[DFT-r2SCAN] tetragonal Y₂Ni₄As₃P [P4̄m2, tetragonal]: interband part of Im ε(ω) at a photon energy of 0.5 eV = 46, interband part of Im ε(ω) at a photon energy of 0.75 eV = 45, interband part of Im ε(ω) at a photon energy of 1 eV = 41, interband part of Im ε(ω) at a photon energy of 1.25 eV = 21, interband part of Im ε(ω) at a photon energy of 1.5 eV = 18, interband part of Im ε(ω) at a photon energy of 2 eV = 17